{"formula": "an O vacancy near the interface of amorphous ZrO2 on amorphous Al2O3", "case": "5.6 Å into the amorphous ZrO2 from interface 2, at a site bonded to 3 Zr", "xc": "r²SCAN", "remark": "one site in one model; a nearby site is lower; a lower state of another sort isn't counted; the same calculation in HSE06 missed its lab check", "defect level (+1/0) above EV of a-ZrO2 [eV]": 3.02}